Calculated properties

SrSe$_2$ (space group C2/c, no. 15) by PBEsol => calculated band gap 0.38 eV
YSc2InN4 (space group P4mm) by GW (G₀W₀@r2SCAN) => calculated band gap 1.39 eV
Ti$_3$MgN$_2$ (space group P6$_3$/mmc, no. 194) by HISS => calculated band gap 0.00 eV
TiAs$_2$O$_6$F$_2$ (space group P$\bar{3}$, no. 147) by HSE06+D3 => calculated band gap 5.07 eV